Experiment gives SnS2 (P-3m1) an electron affinity of 4.16 eV (single crystal, 300 K, slight surface contamination, possible band bending, XPS and IPES). We ran PBE0@PBE on a free-standing 2D crystal of 4H-stannic sulfide [#186] (2-layer slab) and found that its conduction band minimum below the vacuum level is 4.70 eV.
When a neutral fluorine interstitial in lonsdaleite germanium (48-atom host supercell) is calculated with PBEsol, the largest displacement magnitude among host-lattice atoms is 0.025 Å.